First-principles data

| Compound | Space group | Functional | Remark | Formation energy [eV per atom] |
|---|---|---|---|---|
| Ca₆SO₂Br₆ | P3̄1m | SevenNet-l3i5+D3(BJ) (machine-learned potential) | - | -2.4 |
| OsRuFe₂P₄ | Pm | DFT-LDA | doubtful: it includes the strain energy of another functional's geometry | -0.6 |